Calculated properties

According to RPBE//r2SCAN+rVV10, partially Cl-substituted Ge(100)-(2×1) with one OH and one H per dimer and all OH on the same side of the row, 3.1 OH nm⁻² exchanged for Cl (1.28 nm² cell) (remark: r2SCAN+rVV10 missed its lab check on level shifts) has an E_vac(modified) − E_vac(unmodified), each relative to the potential deep in the slab of 0.86 eV.

According to HSE06//r2SCAN+rVV10, initially clean Si(100)-p(2×2) with buckled dimers after adsorption of 1.7 N atoms per nm² (1.18 nm² cell) (remark: a rebuilt layer, which a real surface needn't reach; r2SCAN+rVV10 missed its lab check on level shifts) has an E_vac(modified) − E_vac(unmodified), each relative to the potential deep in the slab of -0.10 eV.